Computed values

RPBE on r2SCAN+rVV10 geometries predicts that Ag adatom on free-standing 1H-MoS₂ monolayer with a θ = 21.8° 5-7 tilt GB featuring S-S bonds (remark: the same calculation in r2SCAN+rVV10 missed its lab check; the path didn't fully converge) has a saddle-point energy for permeation relative to the free atom of 0.96 eV and an energy relative to an adatom on the pristine sheet at the transition state for passing through of 1.11 eV.
r2SCAN with semicore states gives an In atom (bonded to 6 O at 2.06 to 2.46 Å) in amorphous InGaZnO4 of low density (5.53 g/cm³) (defect-free, quenched sample 2) (remark: such values missed their lab check, which had only other elements; a learned potential made the glass; the sign means little, as η is near 1) a QCC C_Q for In-115 of 247 MHz.
LAK on r2SCAN geometries predicts that an H atom (of a hydroxyl; nearest O at 0.972 and 2.32 Å; its O has In at 2.13 Å (which has 6 O), Ga at 2.20 Å (5 O), In at 2.25 Å (5 O)) at interstitial H (charge +1; as a hydroxyl; nearest metals In at 2.8 Å, Ga at 2.9 Å, In at 2.9 Å, In at 3.1 Å and In at 3.1 Å) in a-In-Ga-O (cation ratio In:Ga = 3:1) (remark: such values missed their lab check, which had only other elements; a learned potential made the glass; includes a lasting rearrangement of the glass) has an electric quadrupole coupling constant C_Q of the ²H nucleus of 0.280 MHz and an asymmetry parameter of the nuclear quadrupole interaction of 0.01.
RPBE//rev-vdW-DF2 gives AlH(CH₃)₂(ads) → AlH(CH₃)(ads) + CH₃(ads) on θ-CuAl₂(001) (Al termination, acetylacetonate precoverage 2.2 nm⁻²) (1.83 nm² cell, acac: acetylacetonate) (remark: the surface itself rearranges; the layer rearranges into a higher form than its reference, and a lower one may exist; the layer has a lower arrangement that the search missed; counts from the reactant's rearranged layer; the top lies below the separated reactants or products) an activation energy of the reverse reaction from the separately adsorbed products of -0.34 eV.
r2SCAN on HSE06 geometries gives the Ti_Hf–V_O pair in monoclinic hafnium(IV) oxide (Q = -2, S = 1, O site, CN 4, avg. d(O–Hf) = 2.20 Å, ~C1) a summed spin population Σρ(Hf) of 0.20 electrons, a summed spin population Σρ(O) of 0.29 electrons and a summed spin population Σρ(Ti) of 1.51 electrons.
PBEsol predicts that O_i at the Σ17 (1 5̄ 5)/(7̄ 1̄ 1) asymmetric GB of bcc Mo, 61.9° misorientation (MLFF-screened site, rank 51 out of 60 counting from the most stable, areal solute concentration 0.71 atoms/nm²) (remark: not checked against measurements) has a segregation energy relative to the most stable bulk Mo site (negative = bound) of -0.79 eV.
ωB97M-V//PBE0-D3(BJ) predicts that the gas-phase reaction SnH3(NHtBu) → SnH2 + tBuNH2 (remark: not checked against measurements) has a reaction enthalpy at 298 K of 67.3 kJ/mol, a ΔG (298 K, 1 bar) of 22 kJ/mol, a ΔG (500 K, 1 bar) of -10 kJ/mol and a ΔG (700 K, 1 bar) of -40 kJ/mol.
rev-vdW-DF2//r2SCAN+rVV10 gives SiH3(NMe2) adsorbed on bare wurtzite ZnO(10-10) (coverage 0.75 per nm², reacted: split into SiC2H8N (on O and Zn) and H (on Zn), 1 Si-H bond opened) (remark: not checked against measurements; other products may be lower) a ΔE_ads, reactive, from the gas phase (exothermic < 0) of -2.43 eV.
HSE06 on r2SCAN+rVV10 geometries gives vacancy-compensated Fe-doped Pca2₁ ZrO₂, Fe on 6.25% of cation sites and vacancies on 1.56% of O sites (fully relaxed, one Zr₃₀Fe₂O₆₃ SQS, lowest unconstrained polarization switching pathway found for 32 f.u.) (remark: not checked against measurements) an energy barrier for polarization reversal of 25.5 meV per formula unit.
HISS predicts that hydrogen interstitial close to the amorphous Al₂O₃/amorphous In₃GaZn₂O₈ interface (0.2 Å inside a-Al₂O₃ from interface 2, coordinated by 1 O (q = +1) or 1 Ga (q = -1)) (remark: one site in one model; the H stays a proton, with its electrons on the stack's own atoms; the same calculation in HSE06 missed its lab check) has a Hubbard U of the defect level, U_eff, with q = 0 as the middle charge state of -2.43 eV.
r2SCAN on r2SCAN+rVV10 geometries gives a C atom (in C16H41HfN4; bonded to 3 H and C; 3.0 Å above the adsorbate-free surface's top heavy atom; one of 7 alike) of reacted Hf(NEt2)4 (turned into C16H41HfN4 (with H from the slab, on O)) on α-cristobalite SiO2(101) with 4.9 single silanols per nm² (coverage 0.61 per nm²) (remark: other products may be lower) a C Bader charge (ground state) of -0.02 e, an atoms-in-molecules (AIM) charge on C with the core vacancy present and its charge counted of -1.13 e, a screening electrons gained by the adsorbate with the core hole (Bader count, which overstates charge transfer) of 0.05 and a highest minus lowest initial-state C 1s core-level shift (CLS) among like atoms of 0.51 eV.
scalar-relativistic CCSD(T) gives the Li + Na system (two neutral atoms in free space) (lowest electronic state found, relative to the separated-atom limit) (remark: not checked against measurements) an interaction energy at a separation of 0.25 Å of 533.1 eV, an interaction energy at a separation of 0.3 Å of 367.6 eV, an interaction energy at a separation of 0.35 Å of 269.7 eV, an interaction energy at a separation of 0.4 Å of 208.2 eV, an interaction energy at a separation of 0.45 Å of 165.0 eV and an interaction energy at a separation of 0.5 Å of 130.2 eV.
transition-state theory on HSE06-D3(BJ)//r2SCAN+rVV10 gives the reaction Si3H8(g) → Si2H5* + SiH3* (dissociative adsorption) at the two atoms of one dimer (bare Ge and bare Ge) on otherwise H-covered Si(001)-2×1 (2.36 nm² cell) (remark: r2SCAN+rVV10 missed its lab check on barriers) a log10(k/s⁻¹) from the adsorbed state at 800 °C of 9.9 and a log10(k/s⁻¹) from the adsorbed state at 1000 °C of 10.2.
scalar-relativistic r2SCAN predicts that an isolated pair of neutral Be and Zn atoms (lowest electronic state found, head-on collision, by centre-of-mass energy) (remark: not checked against measurements) has a minimum internuclear distance at a collision energy of 1000 eV of 0.2983 Å and a minimum internuclear distance at a collision energy of 3000 eV of 0.1813 Å.
r2SCAN+rVV10 predicts that one triplet O2 molecule in hydrogenated amorphous carbon (a-C:H) with 36% H (modelled as C96H54) (at one cell's bottleneck, in a ring of 21 C atoms, centred 1.44 Å from the nearest atom of the undisturbed glass, closest contact O to H 1.94 Å) (remark: not checked against measurements; the glass is a bond-switching model; the search can miss sites where the gas takes an electron or reacts; another electronic state may be lower) has a bottleneck energy of the easiest diffusion path through the glass, relative to the most stable site of 1.31 eV.
r2SCAN+rVV10 with HSE06 band edges gives a Mn_Mo center in 2H-moly disulfide (optimal growth conditions for doping, Mn at -2.13 eV and Mo at -2.57 eV on a chemical-potential scale where the pure elements are 0) (remark: not checked against measurements) an energy of formation for net charge 0 with the electron chemical potential at the VBM of 1.68 eV, an energy of formation for net charge -1 with the electron chemical potential at the VBM of 2.53 eV, an energy of formation for net charge -2 with the electron chemical potential at the VBM of 3.93 eV and a defect formation energy at mid-gap of 1.68 eV.
HSE06-D3(BJ)//r2SCAN+rVV10 predicts that the reaction Ni(NMe3)2* + 2 Cl* → Ni vacancy + NiCl2(NMe3)2(g) at a top Ni atom (originally bonded to 5 Cl) on NiCl₂(101̄4) (lateral cell area of 1.44 nm²) (remark: not checked against measurements) has a desorption energy (E_des) of the etch product of 1.78 eV.
PBE0-D3(BJ) gives gaseous TeH(NMe2) a Te-H internuclear separation (center-ligand) of 1.679 Å, a Te-N internuclear separation (center-ligand) of 2.016 Å, an intrinsic atomic orbital (IAO) charge of the central Te atom of 0.32 e and a net Bader charge on the Te center of 0.66 e.
transition-state theory on optB88-vdW//r2SCAN+rVV10 predicts that the reaction iPrOH → C3H7O* + H* (by C-H scission; iPrOH = isopropanol) on pristine Ru(0001) (lateral cell area 1.01 nm², under 10 Pa of gas) (remark: r2SCAN+rVV10 missed its lab check on sticking probabilities; assumes that the H is carried off) has a log10(net TOF / s⁻¹) at 150 °C, without competing reactions of 3.1, a log10(net TOF / s⁻¹) at 250 °C, without competing reactions of 2.4, a log10(net TOF / s⁻¹) at 350 °C, without competing reactions of 2.0 and a log10(net TOF / s⁻¹) at 450 °C, without competing reactions of 1.7.
r2SCAN+rVV10//rev-vdW-DF2 predicts that the pentamolybdenum trisilicide (110) surface (I4/mcm) (outer planes as cut: Mo2/Si/Mo2/Si2 at depths of 0.0/0.9/1.0/2.1 Å, axes: 9.7 × 9.7 × 4.9 Å) (remark: not checked against measurements) has a WF of 4.48 eV.
r2SCAN predicts that an O atom (bonded to 3 Ga; 2.50 Å from the defect) at an O vacancy holding two H (charge 0; as two H on metals; the missing O was bonded to 1 In and 2 Ga; nearest metals Ga at 1.8 Å, In at 2.1 Å, Ga at 2.9 Å, Ga at 3.0 Å and Ga at 3.3 Å) in a-In-Ga-O (cation ratio In:Ga = 1:1) (remark: such values missed their lab check; a learned potential made the glass; includes a lasting rearrangement of the glass) has a NQCC C_Q for ¹⁷O of 4.70 MHz and an asymmetry parameter of the nuclear quadrupole interaction of 0.46.
r2SCAN+rVV10 gives wurtzite-type Al₀.₇₅Sc₀.₂₅N with lutetium substituted on 2.08% of the cation sites (fully relaxed, one Al₃₅Sc₁₂LuN₄₈ SQS, lowest unconstrained polarization switching pathway found for 48 f.u.) (remark: not checked against measurements) an energy barrier for polarization reversal of 75.3 meV per formula unit.
scalar-relativistic Hartree-Fock gives an isolated pair of neutral C and Sr atoms (lowest electronic state found, classical scattering by the repulsive part of the potential, by centre-of-mass energy) (remark: not checked against measurements) a σMT(E = 100 eV) of 2.57 Å², a σMT(E = 300 eV) of 1.46 Å², a σMT(E = 1000 eV) of 0.658 Å² and a σMT(E = 3000 eV) of 0.281 Å².
ωB97X-D3(BJ) predicts that gaseous C2N2 (name: cyanogen) has a Hirshfeld (stockholder) charge of each N atom of -0.14 e and a Hirshfeld (stockholder) charge of each C atom of 0.14 e.